According to HSE06, MgAlCrS4 (space group Imma) has a calculated least direct gap of 3.03 eV.
According to HSE06, LaTa(PO4)2(SO4) (space group Cc) has a calculated least direct gap of 4.80 eV, a calculated band gap with spin-orbit coupling of 4.76 eV, a density of 3.74 g/cm³ and an energy above competing phases of 59 meV/atom.
At the HSE06 level, zinc-blende GaSb (space group F-43m) shows a calculated least direct gap of 0.88 eV. Experiment gives it a band gap of 0.72 eV (sphalerite, at Γ).
At the HSE06 level, alpha-LiGaO2 (space group R-3m) shows a calculated least direct gap of 6.08 eV and a calculated band gap with spin-orbit coupling of 5.88 eV. Experiment gives LiGaO2 (orthorhombic, Pna21) a band gap of 5.6 eV.
At the HSE06 level, SrCaLaSbO6 (space group P-1) shows a calculated least direct gap of 5.69 eV.
At the HSE06 level, Sr3Ga4O9 (space group P-1) shows a calculated least direct gap of 4.73 eV, a density of 4.67 g/cm³ and an energy above competing phases of -15 meV/atom.
According to HSE06, MnAsS3 (space group C2/m) has a calculated least direct gap of 2.45 eV and a calculated band gap with spin-orbit coupling of 2.35 eV.
According to r2SCAN+rVV10, CaIn2Te4 (space group R-3m) (no spin) has a calculated least direct gap of 0.96 eV.